{"compound": "Si dangling bond back-bonded to three N atoms near the interface of Si3N4 on the polar faces of Al0.25Ga0.75N", "system": "1.0 Å into the amorphous Si3N4 from interface 2, the N face, (000-1), of Al0.25Ga0.75N against Si3N4, total charge 0, reaction: Si-H + H2O → Si-OH + H2", "method": "RPBE + transition-state theory with a kT/h prefactor", "remark": "one path at one site in one model; not checked against measurements", "log10 of the ZPE-corrected forward rate constant in s⁻¹ at 125 °C": -5.1, "log10 of the ZPE-corrected forward rate constant in s⁻¹ at 400 °C": 2.5, "log10(k_reverse [s⁻¹]) at 125 °C, incl. ZPE": -3.2, "log10(k_reverse [s⁻¹]) at 400 °C, incl. ZPE": 3.6}
{"compound": "dissociation of SiH3N(CH3)2* into N(CH3)2* and SiH3* on the Si-terminated NbSi2(10-12) slab precovered by CH3O at 3.9 per nm²", "system": "slab cell with a surface area of 1.53 nm²", "method": "harmonic transition-state theory on RPBE//rev-vdW-DF2", "remark": "only an estimate, as no saddle converged; may be too fast, as any rise to the separated fragments isn't counted; further bonds break past the saddle", "log₁₀ of the reaction probability per gas-surface collision at 300 °C, without blocking by the layer": -9.0}
{"compound": "hydroxylated (101) face of α-cristobalite SiO2 with 4.9 OH nm⁻² present as single silanols", "system": "band of the antisymmetric Si-O stretch of O bonded to two Si (one mode per cell) at the reacting site after the step O-H* + Si(nPr)(OMe)3 → O-Si(OMe)3* + C3H8, 1.6 nm² per periodic cell", "method": "PBEsol", "remark": "the product may have lower forms", "avg. bond length (stretching bonds) [angstrom]": 1.622}
{"compound": "MoOCl3* → MoCl3* + O* on Mo(110) precovered with 14.3 Al/nm²", "system": "slab cell with a surface area of 1.12 nm²", "method": "harmonic transition-state theory on r2SCAN+rVV10//rev-vdW-DF2", "remark": "the same calculation in rev-vdW-DF2 missed its lab check on clean surfaces' barriers; it may split as it lands; may be too fast, as any rise to the separated fragments isn't counted; further bonds break past the saddle", "log10 of the forward rate coefficient in s⁻¹ at 200 °C": 10.5, "log10 of the forward rate coefficient in s⁻¹ at 300 °C": 10.9, "log10 of the forward rate coefficient in s⁻¹ at 400 °C": 11.2}
{"compound": "amorphous In-Ga oxide (In:Ga = 1:2)", "system": "Ga atom (bonded to 4 O at 1.84 to 1.89 Å) (the higher in coupling of 2 such), defect-free, quenched sample 4", "method": "r2SCAN", "remark": "such values missed their lab check; a learned potential made the glass", "⁷¹Ga quadrupolar coupling constant C_Q [MHz]": 22.8, "electric field gradient asymmetry parameter": 0.73}
{"compound": "gas-phase dissociation ScCl2(NEt2)⁺ → ScCl2 + NEt2⁺ (rearranged)", "method": "ωB97M-V//ωB97X-D3(BJ)", "remark": "not checked against measurements; unsure, as CCSD(T) disagrees", "dissociation energy (T = 0 K) [eV]": 1.08}
{"compound": "AlV2C", "space_group": "P6_3/mmc", "system": "beryllium dopant on a vanadium site", "method": "r2SCAN", "remark": "not checked against measurements", "heat of solution of beryllium (references: bulk Be and bulk V) [eV]": 2.07}
{"compound": "gaseous WOI4", "method": "ωB97X-D3(BJ)", "μ [D]": 0.79}
{"compound": "WS2 multilayer of 6 layers in the AbA BcB CaC BcB CaC BcB stacking order", "system": "stacking written from the bottom layer up, anion sites capitalized", "method": "HSE06 on r2SCAN+rVV10 geometries", "remark": "not checked against measurements", "atom-averaged electrostatic potential of layer 2 minus that of layer 1 (counting from the bottom) [mV]": -41.7, "atom-averaged electrostatic potential of layer 3 minus that of layer 2 (counting from the bottom) [mV]": -48.8, "atom-averaged electrostatic potential of layer 4 minus that of layer 3 (counting from the bottom) [mV]": 49.0, "atom-averaged electrostatic potential of layer 5 minus that of layer 4 (counting from the bottom) [mV]": -49.1, "atom-averaged electrostatic potential of layer 6 minus that of layer 5 (counting from the bottom) [mV]": 41.3}
{"compound": "uncovered (110) face of tungsten", "system": "band of the Mo-F stretch of F bonded to Mo (one mode per cell) at the reacting site after the step MoF6 → MoF5* + F*, 1.1 nm² per periodic cell", "method": "rev-vdW-DF2", "remark": "such values missed their lab check in r2SCAN+rVV10; the product may have lower forms", "wave number (harmonic) [cm^-1]": 601}
{"compound": "amorphous In-Ga oxide (In:Ga = 2:1)", "system": "O atom (bonded to 2 In and 1 Ga at 2.01 to 2.11 Å), defect-free, quenched sample 3", "method": "r2SCAN", "remark": "such values missed their lab check; a learned potential made the glass", "¹⁷O QCC (C_Q) [MHz]": 3.51, "electric field gradient asymmetry parameter": 0.84}
{"compound": "O3 on O-precovered Pt(111) (quarter monolayer, fcc hollows, 2×2 periodicity)", "system": "intact molecule, surface coverage 0.94 nm^-2", "method": "r2SCAN+rVV10", "remark": "at best metastable, as a reacted form is lower in r2SCAN+rVV10; a bond of the surface opens", "length of the shortest adsorbate-to-surface O-Pt bond [angstrom]": 2.01, "largest O-O bond length change, adsorbed minus free molecule [angstrom]": 0.131}